DFT results

crystal & system & method & remark & result \\
\hline
amorphous SiO2 surface with an OH density of 4.1 nm⁻² & reaction O-[C4H12NSi]* + MoO2Cl2 → O-MoOCl2(O[C4H12NSi])* at a full inhibitor layer of bis(dimethylamino)dimethylsilane (bound by SiMe2(NMe2)2 + H* → SiC4H12N* + C2H7N; 2.1 per nm²), surface cell area 1.45 nm², p = 10 Pa & transition-state theory on HSE06-D3(BJ)//r²SCAN+rVV10 & not checked against measurements; one patch of a glass that a learned potential made; the slab has a lower form; with estimated vibrations & log10(k/s⁻¹) from the adsorbed state at 400 °C -2.6 \\
Ge(100)-(2×1) with H-Ge-Ge-H surface dimers (one H per dimer atom) & reaction Ge-H* + SiH3Cl → Ge-SiH3* + HCl, surface cell area 1.28 nm², p = 10 Pa & transition-state theory on HSE06-D3(BJ)//r²SCAN+rVV10 & r2SCAN+rVV10 missed its lab check on sticking probabilities; with estimated vibrations & log10(k/s⁻¹) from the adsorbed state at 250 °C -3.3 \\
bare Ru(0001) & reaction [C5H14NSi]* + HfCl4 → Cl* + [C5H14NSi]HfCl3* at a full inhibitor layer of (dimethylamino)trimethylsilane (bound by SiMe3(NMe2) → SiC5H14N* + ½ H2; 1.9 per nm²), 1.57 nm² cell, gas at 10 Pa & transition-state theory on optB88-vdW//r²SCAN+rVV10 & not checked against measurements; with estimated vibrations & log10(k/s⁻¹) from the adsorbed state at 250 °C 1.4 \\
amorphous HfO2 with 6.7 OH per nm² & reaction O-H* + HfCp(NMe2)3 → O-Hf(C5H5)(NMe2)2* + HNMe2 (HfCp(NMe2)3 = (cyclopentadienyl)tris(dimethylamido)hafnium) at a full inhibitor layer of butylamine (bound by BuNH2 + OH* → C4H10N* + H2O; 4.2 per nm²), less one molecule per cell,, 1.19 nm² cell, gas at 10 Pa & transition-state theory on rev-vdW-DF2//r²SCAN+rVV10 & not checked against measurements; a surface atom is drawn up, over an unknown barrier; from a constrained structure, not a true saddle; one patch of a glass that a learned potential made; the top may be a constrained point on the way into the layer; with estimated vibrations & log10(k/s⁻¹) from the adsorbed state at 250 °C -5.5 \\